When the gas-phase ligand exchange Rh(Me-amd)(CO)2 + Al(CH3)3 → Rh(CH3)(CO)2 + Al(Me-amd)(CH3)2 (Me-amd: N,N'-dimethylacetamidinate) is calculated with PW6B95-D3(BJ) on a saddle from the learned potential OrbMol-v2 (remark: not checked against measurements; DFT didn't confirm this saddle), the electronic energy of the transition state for step 2 of 2 on the singlet pathway relative to the separated reactants is -151.2 kJ mol⁻¹.

When the gas-phase ligand exchange Ti(CH3)3Cl + Al(CH3)3 → Ti(CH3)4 + Al(CH3)2Cl is calculated with ωB97M-V on a saddle from the learned potential OrbMol-v2 (remark: not checked against measurements; DFT didn't confirm this saddle), the saddle-point electronic energy on the singlet PES relative to the reactant asymptote is -44.3 kJ mol⁻¹.

We ran ωB97M-V on a saddle from the learned potential OrbMol-v2 on the gas-phase conversion of PtCl₂(CO)₂ to Pt(CH₃S)Cl(CO)₂ via protonolysis by CH₃SH with release of HCl (remark: not checked against measurements; DFT didn't confirm this saddle) and found that its saddle-point electronic energy on the singlet PES relative to the reactant asymptote is 38.5 kJ mol⁻¹.

We ran r²SCAN-D4 on a saddle from the learned potential OrbMol-v2 on the ligand-exchange pathway from HfI₄ + Zn(C₂H₅)₂ to Hf(C₂H₅)I₃ + Zn(C₂H₅)I in the gas phase (remark: not checked against measurements; DFT didn't confirm this saddle) and found that its saddle-point electronic energy on the singlet PES relative to the reactant asymptote is -34.3 kJ mol⁻¹.

When the gas-phase abstraction Si(CH3)3(N(CH3)2) + F → Si(CH3)3(N(CH2)(CH3)) + HF is calculated with r²SCAN-D4 on a saddle from the learned potential OrbMol-v2 (remark: not checked against measurements; DFT didn't confirm this saddle), the doublet transition-state energy without ZPE, relative to the free reactants is -1.8 kJ mol⁻¹.

When gas-phase silyl group transfer between ReCl₅ and SiH₂Cl₂ producing Re(SiHCl₂)Cl₄ and HCl is calculated with PBE0-D3(BJ) on a saddle from the learned potential OrbMol-v2 (remark: not checked against measurements; DFT didn't confirm this saddle; strong spin-orbit coupling is left out), the E(TS) − E(separated reactants), triplet path is 92.1 kJ mol⁻¹.

When the gas-phase silylation ReF6 + Si2H6 → Re(SiH3)F5 + SiH3F is calculated with r²SCAN-D4 on a saddle from the learned potential OrbMol-v2 (remark: not checked against measurements; DFT didn't confirm this saddle; strong spin-orbit coupling is left out), the doublet transition-state energy without ZPE, relative to the free reactants is 118.4 kJ mol⁻¹.